{"compound": "FeReF₇", "space_group": "#69", "method": "r2SCAN+U+rVV10", "magnetization M [Bohr magnetons per atom]": 0.00}
{"compound": "CuZnSiPSe₂(001)", "space_group": "#122", "method": "r2SCAN+rVV10", "remark": "may be polar", "E_surf [J m-2]": 1.39}
{"compound": "beryllium tungstate", "space_group": "#141", "method": "HSE06", "computed E_gap [eV]": 3.61}
{"compound": "PbCu₆O₈", "space_group": "#225", "method": "r2SCAN+U", "net magnetic moment per magnetic atom with unconstrained spin directions [μ_B]": 0.00}
{"compound": "Cu₃SnO₅", "space_group": "#1", "method": "r2SCAN+rVV10", "site magnetic moment (max.) [μ_B]": 0.60, "magnetic polarization J [T]": 0.00, "energetic preference for ferromagnetism over the lowest-lying alternative ordering [meV per magnetic atom]": -70}
{"compound": "Li₃IrO₃", "space_group": "#136", "method": "r²SCAN", "magnetization M [Bohr magnetons per atom]": 0.00}
{"compound": "Hg2Cd3Se5", "space_group": "C2", "method": "r2SCAN+rVV10", "magnetization M [Bohr magnetons per atom]": 0.00}
{"compound": "PdVSe4", "space_group": "P63/mmc", "method": "r²SCAN", "mass per unit volume [g cm⁻³]": 6.13, "energy above the convex hull of competing phases [meV atom⁻¹]": 66, "energy of cohesion [eV per atom]": 3.67, "N(EF) [per eV per atom]": 0.28}
{"compound": "Ag₂MnCO₂F₆", "space_group": "#2", "method": "HSE06", "computed E_gap [eV]": 3.56}
{"compound": "Hf4PtSi5", "space_group": "P21/m", "method": "r²SCAN", "E_form [eV per atom]": -0.73}
{"compound": "Ca₂PbSnTeSe₃", "space_group": "#8", "method": "r2SCAN+rVV10", "E_form [eV per atom]": -1.30}
{"compound": "SrMn₂Ge", "space_group": "#12", "method": "r²SCAN", "magnetization M [Bohr magnetons per atom]": 0.00}